First-principles data

We ran PBE on Ag2Al5Ni in Pmm2, #25 and found that its DOS near EF (about ±0.2 eV) is 0.359 states/eV per atom.
We ran SCAN on HfSiTi in P63/mmc, #194 (remark: doubtful) and found that its DOS near EF (about ±0.2 eV) is 0.294 states/eV per atom.
When C5Nb2Ta2W in R-3m, #166 ((0001) in-plane biaxial strain of +2%) is calculated with LDA (remark: doubtful: the k-mesh, or the interpolation on it, may be too coarse), the DOS near EF (about ±0.2 eV) is 0.385 states/eV per atom.
When 3C-elemental silver is calculated with r2SCAN (remark: doubtful), the DOS near EF (about ±0.2 eV) is 0.250 states/eV per atom.
We ran r²SCAN+rVV10 on ordered Ga0.5Al0.5Sb in Cm, #8 ((001) in-plane biaxial strain of +2%) and found that its DOS near EF (about ±0.2 eV) is 0.377 states/eV per atom.
When Sr2HfLaO6 in Fm-3m is calculated with r²SCAN+rVV10, the DOS near EF (about ±0.2 eV) is 0.711 states/eV per atom.
We ran LDA on AgCl6Cs2P in P4/mmm, #123 (6 GPa) and found that its DOS near EF (about ±0.2 eV) is 0.126 states/eV per atom.
When MnP-type chromium monophosphide is calculated with PBE, the DOS near EF (about ±0.2 eV) is 0.812 states/eV per atom.